DFT results

PBE0-D3(BJ)//ωB97X-D3(BJ) run on gas-phase dissociative electron attachment e⁻ + Hacac → acac⁻ + H, parent molecule: acetylacetone (enol), acac: the neutral radical of the acetylacetonato ligand (remark: not checked against measurements) finished: 0 K thermochemical limit for the reaction = 1.31 eV
r2SCAN-D4//ωB97X-D3(BJ) run on gas-phase dissociative ionization e⁻ + HfCp(NH2) → Hf(NH2)⁺ + Cp + 2 e⁻ (remark: not checked against measurements) finished: 0 K thermochemical limit for the reaction = 10.53 eV